Compound  Symmetry  System  Theory  Remark  Surface energy [J m⁻²]
RhCo  P-6m2  (11-20) surface, 6.6 Å film  PBE  -  2.33
PdNiGeSi  Pmn2<sub>1</sub>  (010) surface, 11.5 Å thin film  PBE  -  1.28
delta-Al3Ni2  P-3m1  (0001) surface, 14.6 Å film  PBEsol  -  1.86
niobium monophosphide  I4<sub>1</sub>md  (110) surface, 7.0 Å thin film  PBEsol  -  2.51
marcasite-type ruthenium diantimonide  Pnnm  (100) surface, 6.0 Å thin film  PBE  -  1.59
TaNbN2  P-6m2  (11-20) surface, 7.4 Å film  PBE  doubtful: it includes the strain energy of another functional's geometry  2.83
α-PbO2-type germanium(IV) oxide  -  (100) surface, 6.6 Å thin film  MACE-MPA-0 (machine-learned potential)  -  1.43
Pb<sub>3</sub>SnSeTe<sub>3</sub>  P4/mmm  (110) surface, 6.4 Å thin film  r²SCAN  doubtful: it includes the strain energy of another functional's geometry  0.12
yttrium copper telluride YCuTe<sub>2</sub>  P3m1  (11-20) surface, 8.6 Å thin film  PBEsol  -  0.55
InGaN2  R-3m  (10-10) surface, 5.5 Å film  PBE  -  0.96
hafnium zirconium arsenide HfZrAs<sub>4</sub>  Pmn2<sub>1</sub>  (100) surface, 3.7 Å thin film  vdW-DF-C09  doubtful: it includes the strain energy of another functional's geometry  1.22
PtCoOSe  R3m  (11-20) surface, 6.3 Å film  PET-OMAD-S (machine-learned potential)  -  0.84
PbSi7  R3m  (11-20) surface, 9.9 Å film  PBEsol  -  1.16
orthorhombic copper germanium selenide  Imm2  (100) surface, 8.0 Å thin film  PBE+D3(BJ)  doubtful: it includes the strain energy of another functional's geometry  0.52
scandium sesquioxide  C2/m  (100) surface, 22.6 Å thin film  MACE-MPA-0 (machine-learned potential)  -  1.04
intermetallic MnFePdNi  Pmm2  (110) surface, 6.4 Å thin film  PBEsol  -  1.96
rutile-type iridium(IV) oxide  -  (110) surface, 6.3 Å thin film  MACE-MPA-0 (machine-learned potential)  -  1.24
indium aluminum phosphide InAl<sub>2</sub>P<sub>3</sub>  I-4m2  (100) surface, 7.9 Å thin film  optB88-vdW  doubtful: it includes the strain energy of another functional's geometry  0.98
L10 NiFe  P4/mmm  (101) surface, 12.3 Å film  MACE-MPA-0 (machine-learned potential)  -  2.27
sodium copper selenide NaCuSe  P4/nmm  (100) surface, 6.0 Å thin film  r²SCAN  -  0.45
ZnHgSTe  P3m1  (11-20) surface, 6.5 Å thin film  PBE  -  0.16
B20 cobalt monogermanide  -  (001) surface, 7.0 Å thin film  SevenNet-0 (machine-learned potential)  -  0.97
Pb6SSe2Te3  C2/m  (010) surface, 6.6 Å film  PBE  doubtful: it includes the strain energy of another functional's geometry  0.42
Hg<sub>5</sub>S<sub>3</sub>Se<sub>2</sub>  R3m  (11-20) surface, 8.5 Å thin film  LDA  doubtful: it includes the strain energy of another functional's geometry  0.29
iridium nickel germanide IrNiGe<sub>2</sub>  P2<sub>1</sub>/m  (010) surface, 7.2 Å thin film  PBE  doubtful: it includes the strain energy of another functional's geometry  1.51
cementite-type Pd<sub>3</sub>P  -  (010) surface, 11.1 Å thin film  PBE  doubtful: it includes the strain energy of another functional's geometry  1.14
CuScSe2  I-42d  (110) surface, 8.0 Å film  PBEsol  -  0.25
InGaNAs  P3m1  (11-20) surface, 5.7 Å thin film  PET-OMAD-S (machine-learned potential)  -  0.67
WGeSi  I4mm  (100) surface, 8.1 Å thin film  PBEsol  -  2.56
Al<sub>3</sub>PAs<sub>2</sub>  P3m1  (11-20) surface, 4.0 Å thin film  PET-OMat-S (machine-learned potential)  -  0.60
Zr2CN  R-3m  (11-20) surface, 9.8 Å film  PET-MAD-S 1.6 (machine-learned potential)  -  3.20
strontium platinum silicide SrPtSi  P2<sub>1</sub>3  (001) surface, 6.5 Å thin film  WC  doubtful: it includes the strain energy of another functional's geometry  1.35